Simulation summary

At the DFT-PBEsol level, the point defect N_{Zn}^{×} (4-fold site) in monoclinic ordered ZnGe0.5Si0.5N2 (Pm, no. 6) (32-site supercell, all Δμ = 0 relative to the elemental phases) shows a formation enthalpy of 4.7 eV.